Simulation summary

Formula, System, Functional, Remark, Result
a free-standing (111) film of 5 cation layers cut from non-polar orthorhombic (Pbcn) HfO2, "indexed on a 4.9 × 5.7 × 5.2 Å cell, with 2 × (O replaced by 2 F) on each face per 48 Å² cell", PBEsol on r2SCAN+rVV10 geometries, not checked against measurements, "E_surf (mean of both faces, relative to the crystal and free HF and H2O at 0 K) -0.18 J m-2; energy with respect to the bulk monoclinic (P21/c) phase and isolated HF and H2O molecules at 0 K 79.5 meV per cation; relative energy of the parent bulk polymorph, referenced to bulk monoclinic P21/c 133.1 meV per cation; reaction energy ΔEr of the pristine film with HF, releasing H2O, per O replaced by 2 F (negative if favourable) -2.327 eV; abs(E_vac(top face) − E_vac(bottom face)) 0.00 eV"
free-standing (100) slab of polar orthorhombic (Pca21) ZrO2 with 4 cation layers, "polar c direction, relaxed lateral lattice parameters, as-cut area basis, both faces bare", r2SCAN on r2SCAN+rVV10 geometries, not checked against measurements, "E_surf (mean of both faces) 1.83 J m-2; ΔE vs. bulk monoclinic (P21/c) 786.2 meV per cation; relative energy of the parent bulk polymorph, referenced to bulk monoclinic P21/c 50.0 meV per cation; abs(E_vac(top face) − E_vac(bottom face)) 0.38 eV"
a free-standing (001) film of 6 cation layers cut from polar orthorhombic (Pca21) Hf0.5Zr0.5O2, "polar axis c, Hf and Zr in alternate planes, with 1 × (OH⁻ added on the positive face and H⁺ added on the negative face) per 26 Å² cell", LDA on r2SCAN+rVV10 geometries, not checked against measurements, "E_surf (mean of both faces, relative to the crystal and free H2O at 0 K) 1.30 J m-2; E_form from bulk monoclinic P21/c and free molecular H2O at 0 K 401.0 meV per cation; relative energy of the parent bulk polymorph, referenced to bulk monoclinic P21/c 43.9 meV per cation"